DFT results

1. C$_3$NTi$_4$ (space group R$\bar{3}$m, rhombohedral), point defect Cl$_{\mathrm{N}}$, 1 out of 4: DFT-PBEsol DOS within ~0.4 eV of E$_F$ 0.274 states/eV per atom
2. Al$_8$In$_3$Pb (space group P$\bar{3}$m1, trigonal): DFT (LDA) DOS within ~0.4 eV of E$_F$ 0.425 states/eV per atom
3. CdPbTe$_2$ (space group R$\bar{3}$m, rhombohedral), neutral point defect Cd$_{\mathrm{Te}}$, 28-atom simulation cell: DFT-PBE DOS within ~0.4 eV of E$_F$ 0.248 states/eV per atom
4. Zr2FeCo3 (space group R-3m), Na substituting for Zr, 12.5% Na: DFT-PBE DOS within ~0.4 eV of E$_F$ 1.115 states/eV per atom, DOS spin polarization near E$_F$ -31.73 %, net magnetic moment of the simulation cell (spin only) 15.42 μ_B, largest local magnetic moment (spin contribution) 2.156 μ_B
5. PtSeTe (space group P3m1, trigonal), point defect Rh$_{\mathrm{Pt}}$, 1 out of 9: r²SCAN+D3(BJ) DOS within ~0.4 eV of E$_F$ 0.253 states/eV per atom
6. Ir2NiSi6 (space group C2/m): DFT-r2SCAN DOS within ~0.4 eV of E$_F$ 0.241 states/eV per atom
7. PtRu$_5$ (space group P$\bar{6}$m2, hexagonal), neutral point defect V$_{\mathrm{Ru}}$ (site 3 of 3), 24-atom supercell at +1.5% (0001) epitaxial strain: DFT-PBEsol DOS within ~0.4 eV of E$_F$ 1.161 states/eV per atom
8. manganese diboride (MnB$_2$) (space group P6/mmm, hexagonal), point defect O$_{\mathrm{B}}$, 1 out of 16: DFT-PBEsol DOS within ~0.4 eV of E$_F$ 0.373 states/eV per atom, net magnetic moment of the simulation cell (spin only) 0.010 μ_B, largest local magnetic moment (spin contribution) 2.102 μ_B
9. L12 Cu3Au (space group Pm-3m), neutral Cu-on-Au antisite, 32-atom cell: DFT-r2SCAN DOS within ~0.4 eV of E$_F$ 0.288 states/eV per atom
10. Ga2NAs (space group R3m), neutral H interstitial, 28-atom cell: DFT-r2SCAN DOS within ~0.4 eV of E$_F$ 0.146 states/eV per atom
11. Si2CGe (space group P3m1): DFT-PBE DOS within ~0.4 eV of E$_F$ 0.213 states/eV per atom
12. ZrNbC2 (space group R-3m), W substituting for Nb, 1 in 7: rSCAN DOS within ~0.4 eV of E$_F$ 0.295 states/eV per atom
13. 2H-barium cobaltate, point defect Sr$_{\mathrm{Ba}}$, with 16.7% strontium: DFT-r2SCAN (remark: doubtful: the cells may differ in a second way, such as a distortion that only some of them made, so their differences needn't come from the stated change) DOS within ~0.4 eV of E$_F$ 0.348 states/eV per atom
14. Ti2ZnSn (space group Pmmm), neutral Ti vacancy, 32-atom cell: DFT-r2SCAN DOS within ~0.4 eV of E$_F$ 0.725 states/eV per atom
15. CoNiPd$_2$Si$_8$ (space group Pmmm, orthorhombic): DFT-PBEsol DOS within ~0.4 eV of E$_F$ 0.275 states/eV per atom, formation energy referenced to the Pmmm phases of CoNi$_3$Si$_8$ and CoPd$_3$Si$_8$ 10.24 meV/atom
16. LaPd$_5$YZn$_5$ (space group P3m1, trigonal), neutral point defect V$_{\mathrm{Pd}}$ (next to 6 Pd and 2 Zn), 36-atom simulation cell: r²SCAN+SOC DOS within ~0.4 eV of E$_F$ 0.411 states/eV per atom